Computed values

With hybrid DFT (HSE06), we obtain for TaVRh2 in P4/mmm a volume of 14.4 Å³/atom.